First-principles data

[HSE06] H₄Mn₂P₂SO₉ (P1), distant pair (remark: not the ground state; doubtful): computed largest energy gap near the Fermi level = 2.169 eV
[HSEsol] Ga₂PdRu (Fm3̄m), (1 1 0) slab, thickness t = 6.4 Å: electron work function = 4.82 eV